Crystal & Symmetry & Method & Result \\
\hline
TlRbB2Cl8 & P-3, no. 147 & r²SCAN+rVV10 & electron density of states mass 1.3 m_e; effective density of conduction states at 300 K 3.6e+19 per cm³; distance to the next conduction band 0.38 eV; hole mass 4.7 m_e; hole density of states mass 15 m_e; effective density of valence states at 300 K 1.5e+21 per cm³ \\
AlAu2Zr3 & P4/mmm, no. 123 & DFT-r2SCAN & states at the Fermi level per eV per atom of its element (Zr 4d) 1.18; states at the Fermi level per eV per atom of its element (Au 5d) 0.11; states at the Fermi level per eV per atom of its element (Al 3p) 0.15 \\
BiLaBa2O6 & I4/m, no. 87 & DFT-r2SCAN & energy of formation -2.60 eV/atom \\
C5H5AgClN3O3 & P21212, no. 18 & r²SCAN+rVV10 shifted to the HSE06 gap & refractive index at 589 nm (along a) 1.77; refractive index at 589 nm (along b) 1.82; refractive index at 589 nm (along c) 1.92 \\
Sn2Al3PtCa3 & P-62m, no. 189 & DFT-r2SCAN & permittivity at 633 nm (ε1) 4.5; permittivity at 633 nm (ε2) 25 \\
KCeS2O8 & P-1, no. 2 & r²SCAN+U & distance to the next valence band of its spin 0.00 eV; distance to the valence top of the other spin 2.03 eV \\
KTl2PuBr6 & P21/c & r²SCAN+U & electrons per atom (filled shells, K 3p) 6.0; band centre from the valence band top (filled shells, K 3p) -12.76 eV; electrons per atom (filled shells, Tl 6s) 2.0; band centre from the valence band top (filled shells, Tl 6s) -3.81 eV; electrons per atom (filled shells, Tl 6p) 0.7; electrons per atom (filled shells, Pu 6d) 1.9 \\
C6H4N2O5 & P212121, no. 19 & r²SCAN+rVV10 & mean Bader charge (C) 0.52 e; mean Bader charge (H) 0.29 e; mean Bader charge (O) -0.80 e; mean Bader charge (N) -0.15 e \\
Ga3YCaO7 & Cmm2, no. 35 & r²SCAN shifted to the HSE06 gap & refractive index at 589 nm (along a) 1.83; refractive index at 589 nm (along b) 1.80; refractive index at 589 nm (along c) 1.85 \\
Ti3Cr2Si3 & P63/mcm & DFT-r2SCAN & reflectance (450 nm) 53 %; reflectance (550 nm) 54 %; reflectance (633 nm) 55 %; reflectance (650 nm) 55 % \\
GaGeSbSe & P3m1, no. 156 & r²SCAN+rVV10 shifted to the HSE06 gap & refractive index at 589 nm (across c) 4.01; refractive index at 589 nm (along c) 3.99 \\
ZnPd5Ta & P4/mmm, no. 123 & DFT-r2SCAN & plasma frequency 3.93 eV; rms Fermi velocity 7.06 ×10⁵ m/s; resistivity times mean free path 23.3 ×10⁻¹⁶ Ω m²; lowest plasma frequency 3.17 eV; highest plasma frequency 4.27 eV; resistivity times mean free path along best axis 20.0 ×10⁻¹⁶ Ω m² \\
AlGe & P-1, no. 2 & DFT-r2SCAN & elastic constant (C45) 7.8 GPa; elastic constant (C46) -1.4 GPa; elastic constant (C56) 6.9 GPa \\
LaAgGa6 & P4/mmm & DFT-r2SCAN & bulk modulus 77 GPa \\
C8H12CuN6O6 & P-1, no. 2 & r²SCAN+rVV10 & net moment 0.03 μB/atom \\
Cs2Ca3F8 & C2/m & DFT-r2SCAN & mean electron mass 0.61 m_e \\